chlorine substituting for oxygen in amorphous InGaZnO4 generated with a cooling rate of 3 K/ps, mean over sites | DD-PBE0 (remark: a learned potential made the glass; not checked against measurements; some of the neutral vacancies are shallow in r2SCAN, and may ionise in a larger cell) | Fermi level, counted upwards from the conduction band minimum, at which the ion takes two electrons and parts into a neutral O vacancy and a distant ion (charge +1) 0.11 eV